Computed values

At the r²SCAN+rVV10 level, the reaction Ru(C6H6)(chd·H)* + H2 → Ru(chd·H)(H2)* + C6H6 (with the co-reactant's H-H bond parted) on product state of O-H* + Ru(C6H6)(chd) → O-Ru(C6H6)(chd·H)* on a-HfO2 at 6.7 OH nm⁻² (cell footprint 1.19 nm²) (remark: not checked against measurements; a lower path may exist; a structure isn't fully relaxed; one patch of a glass that a learned potential made; the saddle may be that of another motion) shows an activation energy Ea referenced to the adsorbed state of 1.43 eV and a TS energy relative to separated reactants of 1.30 eV.
According to r²SCAN+rVV10, H2 adsorbed on methylated amorphous SiO2 (a model of SiOCH), with 2.8 Si-CH3 and 1.4 OH per nm², carrying the product of O-H* + Ru(EtCp)(NC4H4) → O-Ru(EtCp)* + pyrrole (cell footprint 1.45 nm²) (remark: one patch of a glass that a learned potential made; the reference surface relaxed to a lower form; the slab may have a lower form) has a shortest distance from the molecule's H to the surface's Ru of 1.72 Å, a greatest lengthening of any hydrogen–hydrogen bond in the molecule upon adsorption of 16 % and a Bader net charge of the adsorbate of -0.03 e.
At the transition-state theory on HSE06-D3(BJ)//r²SCAN+rVV10 level, H2 adsorbed on Si(100)-(2×1), with one H on each dimer atom, carrying the product of Si-H* + Ru(C6H6)(chd) → Si-Ru(C6H6)(chd·H)* (cell footprint 1.18 nm²) (remark: not checked against measurements) shows an Arrhenius activation energy of molecular desorption at 250 °C of 0.01 eV, a common logarithm of k_des in s⁻¹ for the molecularly adsorbed species leaving intact at 150 °C of 12.2, a common logarithm of k_des in s⁻¹ for the molecularly adsorbed species leaving intact at 250 °C of 12.2, a common logarithm of k_des in s⁻¹ for the molecularly adsorbed species leaving intact at 350 °C of 12.2 and a common logarithm of k_des in s⁻¹ for the molecularly adsorbed species leaving intact at 450 °C of 12.2.
At the optB88-vdW//r²SCAN+rVV10 level, the reaction Mo(CO)6 → Mo(CO)5* + CO* at a full inhibitor layer of 1-hexyne (bound by BuCCH → C6H9* + ½ H2; 5.6 per nm²) on bare TiN(100) (1.78 nm² cell) (remark: not checked against measurements; from a constrained structure, not a true saddle; the inhibitors move aside, over an unknown barrier) shows a TS energy relative to separated reactants of 3.82 eV and a ΔETS = ETS(with inhibitor) − ETS(without inhibitor), best site on each surface of 4.63 eV.
According to transition-state theory on rev-vdW-DF2//r²SCAN+rVV10 (no better than guessing on published processes), the initial uptake of tricarbonyl(2,3-dimethylbutadiene)ruthenium with no inhibitor on bare TiC(100) versus methylated amorphous SiO2 (a model of SiOCH), with 2.8 Si-CH3 and 1.4 OH per nm² (precursor gas at 10 Pa) (remark: this method missed its lab check on sticking probabilities; first steps on ideal surfaces, not a film's selectivity; one patch of a glass that a learned potential made; the slab may have a lower form; this approach missed its lab check on selectivity; uptake on SiOCH may be too low; uptake on TiC(100) may be too high) has a log10 of the uptake rate ratio, TiC(100) versus SiOCH, 150 °C of 14.3.
At the transition-state theory on r²SCAN+rVV10 level, WF6 adsorbed on a full inhibitor layer of acetylacetone (enol) (bound by Hacac → C5H7O2* + ½ H2; 2.7 per nm²) on clean W(110) surface (cell footprint 1.48 nm²) (remark: not checked against measurements; the adsorbed precursor is ionized, so this holds only at about one per cell; with estimated vibrations) shows an Arrhenius activation energy of molecular desorption at 400 °C of 0.64 eV, a log10 A (s⁻¹), molecular desorption, 400 °C of 15.5, a common logarithm of k_des in s⁻¹ for the molecularly adsorbed species leaving intact at 250 °C of 9.3, a common logarithm of k_des in s⁻¹ for the molecularly adsorbed species leaving intact at 400 °C of 10.7 and a common logarithm of k_des in s⁻¹ for the molecularly adsorbed species leaving intact at 550 °C of 11.6.
At the transition-state theory on rev-vdW-DF2//r²SCAN+rVV10 level, the reaction O-H* + Ru(EtCp)(dmpd) → O-Ru(dmpd)* + EtCpH (Ru(EtCp)(dmpd) = (2,4-dimethylpentadienyl)(ethylcyclopentadienyl)ruthenium) on OH-terminated amorphous Ta2O5 (4.7 OH nm⁻²) (1.27 nm² periodic slab, gas held at 10 Pa) (remark: this method missed its lab check on sticking probabilities; one patch of a glass that a learned potential made; the product can fall back, so it assumes a further step that takes 1 s; the saddle may be that of another motion; the slab has a lower form) shows a log10 of the net rate per site in s⁻¹ at 150 °C, ignoring competing reactions of -9.3, a log10 of the net rate per site in s⁻¹ at 250 °C, ignoring competing reactions of -9.6, a log10 of the net rate per site in s⁻¹ at 350 °C, ignoring competing reactions of -7.6 and a log10 of the net rate per site in s⁻¹ at 450 °C, ignoring competing reactions of -6.1.
At the r²SCAN+rVV10 level, the reaction Cl* + HfCp(NMe2)3 → NMe2* + Hf(C5H5)Cl(NMe2)2 (HfCp(NMe2)3 = (cyclopentadienyl)tris(dimethylamido)hafnium) on Cl- and NH-capped β-Si3N4(0001) (6.0 and 6.0 sites/nm², respectively) (cell footprint 1.50 nm²) shows a Hf–Cl separation at the saddle point for the bond that forms of 2.74 Å, a N–Si separation at the saddle point for the bond that forms of 2.30 Å, a dTS(Cl–Si) of the bond cleaved in the reaction of 2.31 Å, a dTS(Hf–N) of the bond cleaved in the reaction of 2.34 Å, a lower bound on the magnitude of the imaginary vibrational frequency at the transition state of 43 cm^-1 and a ZPE correction to the transition-state energy, relative to the separated reactants of 0.16 eV.
According to rev-vdW-DF2//r²SCAN+rVV10, the reaction MoOCl4 → MoOCl3* + Cl* (opening one of the surface's Si-Ge bonds) on H/Si0.5Ge0.5(100)-(2×1) (two H per dimer, one on each atom) (cell footprint 1.22 nm²) (remark: r2SCAN+rVV10 missed its lab check on barriers; a lower path may exist; a spin crossing wasn't calculated; a structure isn't fully relaxed; an electron probably moves on adsorption; its electronic state is in doubt; one random arrangement of the alloy; other bonds change too) has an activation energy Ea referenced to the adsorbed state of 0.89 eV.
According to transition-state theory on r²SCAN+rVV10, the reaction C5H9O2* + H2O → tBuCOOH + OH* at a full inhibitor layer of pivalic acid (bound by tBuCOOH → C5H9O2* + ½ H2; 3.8 per nm²) on bare Ru(0001) (1.57 nm² cell, gas at 10 Pa) (remark: this method missed its lab check on layers' densities and losses; with estimated vibrations) has a kB T² d ln k/dT for the reaction from the adsorbed state at 250 °C of 0.75 eV, a log10(A / s⁻¹) for the reaction from the adsorbed state at 250 °C of 12.9, a log10[k(250 °C)/s⁻¹] for the adsorbed precursor state reacting of 5.7, an activation energy from the local Arrhenius slope for gaseous product desorption at 250 °C of 1.20 eV, a log₁₀ of the Arrhenius prefactor for desorption of the gaseous reaction product, in s⁻¹, at 250 °C of 19.5 and a log10 of the desorption rate constant of the gaseous product in s⁻¹ at 250 °C of 7.9.
At the transition-state theory on r²SCAN+rVV10 level, HfCl4 adsorbed on a full inhibitor layer of (dimethylamino)trimethylsilane (bound by SiMe3(NMe2) → SiC5H14N* + ½ H2; 2.0 per nm²), less one molecule per cell, on clean Rh(111) surface (cell footprint 0.99 nm²) (remark: not checked against measurements; r2SCAN+rVV10's magnetism here may be an artefact; with estimated vibrations) shows an Arrhenius activation energy of molecular desorption at 250 °C of 2.41 eV, a log10 A (s⁻¹), molecular desorption, 250 °C of 17.5, a common logarithm of k_des in s⁻¹ for the molecularly adsorbed species leaving intact at 150 °C of -11.2, a common logarithm of k_des in s⁻¹ for the molecularly adsorbed species leaving intact at 250 °C of -5.7 and a common logarithm of k_des in s⁻¹ for the molecularly adsorbed species leaving intact at 350 °C of -2.0.
At the r²SCAN+rVV10 level, MoCl5 adsorbed on a full inhibitor layer of trimethoxy(propyl)silane (bound by Si(nPr)(OMe)3 → SiC6H15O3* + ½ H2; 1.4 per nm²), less one molecule per cell, on bare Co(0001) (1.47 nm² cell) (remark: not checked against measurements) shows an E_ads of the molecule (negative = bound) of -4.92 eV.
According to r²SCAN+rVV10, the reaction Mo(cht)(CO)2* + H2 → MoH(cht)(CO)2* + H* (with that H on an atom that held the fragment) on amorphous MoO3 with 4.1 OH per nm² (a model of molybdenum's native oxide), carrying the product of Mo(cht)(CO)3 → Mo(cht)(CO)2* + CO (cell footprint 1.46 nm²) (remark: one patch of a glass that a learned potential made; the precursor's own reaction is doubtful; the reference surface relaxed to a lower form; the surface rearranged as it relaxed) has a H–O separation at the saddle point for the bond that forms of 1.37 Å, a Mo–H separation at the saddle point for the bond that forms of 1.83 Å, an interatomic H–H distance at the TS for a bond that breaks of 0.94 Å and a lower bound on the magnitude of the imaginary vibrational frequency at the transition state of 977 cm^-1.
At the r²SCAN+rVV10 level, an inhibitor layer of benzenethiol (bound by PhSH → C6H5S* + ½ H2) on clean Mo(110) surface (1.54 nm² slab cell, inhibitor loading 0.7 molecules/nm²) shows a Φ of 4.27 eV.
According to transition-state theory on optB88-vdW//r²SCAN+rVV10, H2 adsorbed on wurtzite CoO(0001) with 5.7 bridging OH per nm² (a model of cobalt's native oxide), carrying the product of O-H* + RuCpEt(CO)2 → O-RuEt(CO)2* + CpH (cell footprint 1.40 nm²) (remark: not checked against measurements; this method nearly closes the oxide's gap) has a common logarithm of k_des in s⁻¹ for the molecularly adsorbed species leaving intact at 350 °C of 13.1 and a common logarithm of k_des in s⁻¹ for the molecularly adsorbed species leaving intact at 450 °C of 13.0.
At the transition-state theory on rev-vdW-DF2//r²SCAN+rVV10 level, the reaction [C4H9S]* + Si(OH)(OtBu)3 → OH* + [C4H9S]Si(OtBu)3 (Si(OH)(OtBu)3 = tris(tert-butoxy)(hydroxy)silane) at a full inhibitor layer of butanethiol (bound by BuSH → C4H9S* + ½ H2; 6.1 per nm²) on clean Cu(111) surface (1.48 nm² periodic slab, gas held at 10 Pa) (remark: not checked against measurements; a surface atom is drawn up, over an unknown barrier; an inhibitor lifts off the surface, over an unknown barrier; from a constrained structure, not a true saddle; with estimated vibrations) shows a log10[k(250 °C)/s⁻¹] for the adsorbed precursor state reacting of -28.4.
According to transition-state theory on rev-vdW-DF2//r²SCAN+rVV10, the reaction C5H4N* + H2 → pyridine + H* at a full inhibitor layer of pyridine (bound by pyridine → C5H4N* + H*; 3.8 per nm²) on bare C54-TiSi2(001) (1.57 nm² cell, gas at 10 Pa) (remark: r2SCAN+rVV10 missed its lab check on layers' densities and losses; a higher saddle may lie on the way; may be too slow, as its settled product isn't used; other bonds change too; the loss may only thin the layer; the slab has a lower form) has a log10 of the net rate per site in s⁻¹ at 150 °C, ignoring competing reactions of -13.9, a log10 of the net rate per site in s⁻¹ at 250 °C, ignoring competing reactions of -10.0, a log10 of the net rate per site in s⁻¹ at 350 °C, ignoring competing reactions of -7.7 and a log10 of the net rate per site in s⁻¹ at 450 °C, ignoring competing reactions of -6.3.
At the transition-state theory on rev-vdW-DF2//r²SCAN+rVV10 level, the reaction MoCl5 → MoCl4* + Cl* at a full inhibitor layer of 1,2-ethanedithiol (bound by ethanedithiol + OH* → C2H5S2* + H2O; 2.7 per nm²) on OH-terminated amorphous Al2O3 (7.2 OH nm⁻²) (1.11 nm² periodic slab, gas held at 10 Pa) (remark: not checked against measurements; from a constrained structure, not a true saddle; one patch of a glass that a learned potential made; the slab has a lower form; with estimated vibrations) shows a log10[k(400 °C)/s⁻¹] for the adsorbed precursor state reacting of 2.6.